Computed values

Within HSE, interstitial C near the interface of nitrided SiO2 on the polar faces of 4H-SiC (0.6 Å into the amorphous SiO2 from interface 2, the C face, (000-1), of 4H-SiC against nitrided SiO2, bonded to 1 C + 3 Si at charge +2, bonded to 1 C + 2 Si at charge -4) (remark: one site in one model; one charge is only metastable; includes a wider rearrangement of the stack; its rebonding leaves an atom further out short of a bond; the defect moves or rebonds away from this site; not converged with the cell's size; this method missed its lab check) is found to have a vertical -4 → -3 trap level referenced to the VBM of 4H-SiC of 3.78 eV, a structural relaxation energy after vertical charging, q = -4 to q = -3 of 0.54 eV and a mass-weighted displacement ΔQ between charge states -3 and -4 of 1.6 amu^½ Å.